First-principles data

1. LiH (space group Fm-3m), +3.6% shear strain between [110] and [001]: PBE energy relative to the unstrained structure 1.598 meV/atom, shear stress τ 1.765 GPa
2. kesterite copper zinc germanium selenide, -2% strain applied along the [110] axis: PBEsol energy relative to the unstrained structure 2.246 meV/atom, uniaxial tensile stress (negative in compression) -1.642 GPa
3. TmAgGe (space group P-62m), -3% biaxial strain in the (0001) plane: MACE-MPA-0 (machine-learned potential) energy relative to the unstrained structure 17.44 meV/atom, average in-plane normal stress (+ tensile, − compressive) -4.819 GPa
4. GaPO4 (space group I-4), +3.6% uniaxial strain along [110]: PBEsol energy relative to the unstrained structure 1.590 meV/atom, uniaxial tensile stress (negative in compression) 1.236 GPa
5. cubic perovskite lanthanum aluminate, (001) biaxial strain, ε$_{∥}$ = +2.4%, ε$_{⊥}$ = 0: CHGNet 0.3.0 (machine-learned potential) energy relative to the unstrained structure 16.46 meV/atom, average in-plane normal stress (+ tensile, − compressive) 9.200 GPa
6. NaMn2InTe4 (space group I-42m), +1.5% uniaxial strain along [110]: SevenNet-l3i5+D3(BJ) (machine-learned potential) energy relative to the unstrained structure 0.483 meV/atom, uniaxial tensile stress (negative in compression) 0.311 GPa
7. RuPt (space group P4/mmm), +1.6% biaxial strain in the (001) plane: r²SCAN (remark: doubtful) energy relative to the unstrained structure 9.745 meV/atom
8. OsRuB$_{4}$ (space group Pmm2), (001) plane strained biaxially by +1%: MACE-MPA-0 (machine-learned potential) energy relative to the unstrained structure 3.116 meV/atom, average in-plane normal stress (+ tensile, − compressive) 5.390 GPa
9. RuIr$_{3}$O$_{8}$ (space group R$\bar{3}$), (11$\bar{2}$0) plane strained biaxially by +1%: MACE-MPA-0 (machine-learned potential) energy relative to the unstrained structure 2.799 meV/atom, average in-plane normal stress (+ tensile, − compressive) 4.370 GPa
10. SiSn (space group R$\bar{3}$m), (11$\bar{2}$0) plane strained biaxially by -1%: PBE energy relative to the unstrained structure 2.204 meV/atom, average in-plane normal stress (+ tensile, − compressive) -1.257 GPa
11. 15R-zinc sulfide, (0001) plane strained biaxially by -1%: Stillinger-Weber (force field) energy relative to the unstrained structure 1.419 meV/atom, average in-plane normal stress (+ tensile, − compressive) -1.229 GPa
12. Cs$_{2}$SnCdI$_{6}$ (space group P4/m), (100) biaxial strain, ε$_{∥}$ = +1.5%, ε$_{⊥}$ = 0: AM05 (remark: doubtful: it includes the strain energy of another functional's geometry) energy relative to the unstrained structure 7.370 meV/atom
13. HgZnSeTe (space group R3m), -1% uniaxial strain along [0001]: Stillinger-Weber (force field) energy relative to the unstrained structure 0.603 meV/atom, uniaxial tensile stress (negative in compression) -0.675 GPa
14. Bi5SbS9, sheet, +3% biaxial strain in its plane: PBEsol energy relative to the unstrained structure 13.09 meV/atom, mean in-plane stress (σ$_{xx}$ + σ$_{yy}$)/2 (negative in compression) 2.450 N/m
15. Au (space group Fm-3m), +0.8% uniaxial strain along [001]: EAM (force field) energy relative to the unstrained structure 0.174 meV/atom, uniaxial tensile stress (negative in compression) 0.437 GPa
16. thortveitite-type cadmium pyroarsenate (space group C2/m), (001) biaxial strain, ε$_{∥}$ = +1.5%, ε$_{⊥}$ = 0: PET-MAD-S 1.6 (machine-learned potential) energy relative to the unstrained structure 4.295 meV/atom, average in-plane normal stress (+ tensile, − compressive) 3.240 GPa